First-principles data

At the r2SCAN molecular dynamics level, one impact of a neutral 25 eV Ar atom on monoclinic HfO2(-111) after fluorination to a coverage of 18.3 F/nm² (incident along the normal, on a line that passes 1.88 Å from F 1.8 Å above the top and 1.18 Å from F 1.2 Å above the top, slab at 0 K) (remark: not checked against measurements; a longer run might end differently; one trajectory, not a mean) shows a number of slab bonds broken and not re-formed between the remaining atoms after relaxation of 1 and a number of new bonds in the slab between the atoms that remain, after relaxing of 0.00.

According to r2SCAN molecular dynamics, one impact of a neutral 75 eV Ar atom on Si(100)-(2×1):Cl with one Cl per dimer Si atom (normal incidence at 0 K, aimed 0.1 Å off the highest Si, the path missing an Cl 1.9 Å above the top by 0.75 Å and a top-level Si by 0.10 Å) (remark: not checked against measurements; not converged with the k-mesh; a longer run might end differently; one trajectory, not a mean) has a number of slab bonds broken and not re-formed between the remaining atoms after relaxation of 10 and a number of new bonds in the slab between the atoms that remain, after relaxing of 10.

At the r2SCAN molecular dynamics level, one impact of a neutral 25 eV Ar atom on a-SiO2 bearing 4.1 Si–CH3 groups per nm² (0° incidence, aim 0.1 Å from the highest Si atom, line of flight 1.28 Å from H at +1.7 Å and 1.40 Å from C at +0.8 Å relative to the top, T_slab = 0 K) (remark: not checked against measurements; one trajectory, not a mean; a learned potential made the glass) shows a number of slab bonds broken and not re-formed between the remaining atoms after relaxation of 0.00 and a number of new bonds in the slab between the atoms that remain, after relaxing of 0.00.

According to r2SCAN molecular dynamics, one impact of a neutral 25 eV Ar atom on initially bare TiN(100), after adding 8.4 O per nm² (incident along the normal, aimed at a point 0.1 Å from the highest Ti atom, on a line that passes 0.10 Å from Ti at the top and 1.90 Å from O 0.2 Å above the top, slab at 0 K) (remark: not checked against measurements; one trajectory, not a mean) has a number of slab bonds broken and not re-formed between the remaining atoms after relaxation of 2 and a number of new bonds in the slab between the atoms that remain, after relaxing of 1.